First-principles data

- rock-salt InSe in Fm-3m: PET-MAD-S 1.6 (machine-learned potential) (remark: doubtful: it includes the strain energy of another functional's geometry) E − E(R3m) 126.3 meV/atom
- hexagonal Al1 Te1 in P63/mmc: RPA@r2SCAN E − E(R3m) 266.3 meV/atom
- B3 MgTe: PBEsol E − E(R3m) 0.72 meV/atom
- Zn2SSe in P-4m2: Stillinger-Weber (force field) E − E(R3m) -1.91 meV/atom
- hexagonal In1 S2 Sc1 in P63/mmc: LDA (VWN) (remark: doubtful: it includes the strain energy of another functional's geometry) E − E(R3m) -16.13 meV/atom
- tetragonal ordered MgS0.5Te0.5 in I-42d: SevenNet-l3i5+D3(BJ) (machine-learned potential) E − E(R3m) -34.14 meV/atom
- AlSe in P63/mmc: r²SCAN (remark: doubtful: it includes the strain energy of another functional's geometry) E − E(R3m) 487.0 meV/atom
- CdZnTe2 in P3m1: HSE06 (remark: doubtful: it includes the strain energy of another functional's geometry) E − E(R3m) 4.10 meV/atom
- zinc-blende GeC in F-43m: PBEsol E − E(R3m) -0.09 meV/atom
- tetragonal ordered Mg0.5Zn0.5S in P-4m2: r²SCAN E − E(R3m) -2.67 meV/atom
- SnHfO3 in Pm-3m: HSE06 (remark: doubtful: it includes the strain energy of another functional's geometry) E − E(R3m) 168.0 meV/atom
- 2H-WTe2: OFR2 (remark: doubtful: it includes the strain energy of another functional's geometry) E − E(R3m) -3.92 meV/atom
- rhombohedral BS: RPA@r2SCAN E − E(R3m) -7.05 meV/atom